DFT results

| Formula | System | Functional | Remark | Result |
|---|---|---|---|---|
| m-zirconium oxide | chlorine-for-oxygen substitution next to hydrogen in an interstitial position, net charge +1, electron spin 1/2, host O site with 3 bonds to Zr averaging 2.09 Å, symmetry close to C1 | DD-PBE0 on HSE06 geometries | this charge is never the stable one | net unpaired spin on all chlorine atoms combined 0.02 electrons; net unpaired spin on all hydrogen atoms combined 0.04 electrons; net unpaired spin on all oxygen atoms combined 0.25 electrons; net unpaired spin on all zirconium atoms combined 0.69 electrons |
| beta-gallia | chlorine-for-oxygen substitution next to a magnesium-for-gallium substitution, charge state +1, S = 1/2, at the O site coordinated by 3 Ga (mean bond length 1.91 Å) and the Ga site coordinated by 6 O (mean bond length 2.00 Å), approximately C1 symmetry | PBEsol on HSE06 geometries | - | net unpaired spin on all chlorine atoms combined 0.00 electrons; net unpaired spin on all gallium atoms combined -0.01 electrons; net unpaired spin on all magnesium atoms combined 0.00 electrons; net unpaired spin on all oxygen atoms combined 1.01 electrons |